Computed values

At the DFT-r2SCAN level, Sr2LaRuO6 (#12) shows a volume of 15 A^3/atom.

At the DFT-r2SCAN level, Mg3Zr2Ti2 (#65) shows a 400–700 nm absorption cross section per volume of a sphere in water in the small-particle limit of 11 μm²/μm³ and a 700–1350 nm absorption cross section per volume of a sphere in water in the small-particle limit of 3.1 μm²/μm³.